First-principles data

crystal, symmetry, theory, result
Co4Mn, "I4/m, tetragonal", r2SCAN, crystal density 8.43 g/cm³; energy relative to competing phases 106 meV atom⁻¹; crystal binding energy relative to isolated atoms 4.41 eV/atom
AgMgGaTe3, C222, r²SCAN+rVV10, crystal density 5.18 g/cm³; energy relative to competing phases 28 meV atom⁻¹; crystal binding energy relative to isolated atoms 3.10 eV/atom
Ir2La4Br, "R-3m, rhombohedral", r²SCAN+D4, crystal density 7.60 g/cm³; energy relative to competing phases 22 meV atom⁻¹; DOS at EF 0.58 per eV per atom
Dy3Sb2Te, Immm, r²SCAN+rVV10, crystal density 8.17 g/cm³; energy relative to competing phases -7 meV atom⁻¹; DOS at EF 0.29 per eV per atom